Formula; Symmetry; Theory; Net moment [μB/atom]
Ti29N30; P4/m; r²SCAN; 0.00